First-principles data

crystal & symmetry & functional & remark & formation energy per atom [eV atom⁻¹] \\
\hline
Pb$_{2}$Si$_{5}$C & #35 & DFT-PBEsol & - & 0.5 \\
intermetallic Zr$_{8}$AlIn & #83 & TM & - & -0.2 \\
Sc$_{2}$BN$_{3}$ & #12 & r2SCAN+D3(BJ)-ATM & - & -1.2 \\
intermetallic MoRh & #166 & optPBE-vdW & - & 0.0 \\
Li$_{3}$HfZr$_{2}$Se$_{6}$ (lithium hafnium zirconium selenide) & #162 & AM05+SOC & doubtful: it includes the strain energy of another functional's geometry & -1.3 \\
intermetallic V$_{2}$Pt$_{3}$ & #139 & vdW-DF3-opt2 & - & -0.6 \\
Ge$_{2}$SeTe & #166 & DFT-PBEsol & - & -0.2 \\
GaAl$_{3}$N$_{3}$As & #156 & RPA@r2SCAN & - & -0.8 \\
K$_{2}$Li$_{2}$HfTe$_{4}$ (potassium lithium hafnium telluride) & #21 & DFT-r2SCAN & - & -1.2 \\
LaRh$_{2}$Zn$_{2}$B (lanthanum rhodium zinc boride) & #123 & DFT-HSE06 & - & -0.7 \\
intermetallic LaZr$_{2}$CoIr & #63 & BLYP & doubtful: it includes the strain energy of another functional's geometry & -0.6 \\
intermetallic Zr$_{3}$Ir$_{6}$Fe$_{2}$Co & #12 & DFT (LDA) & doubtful: it includes the strain energy of another functional's geometry & -0.5 \\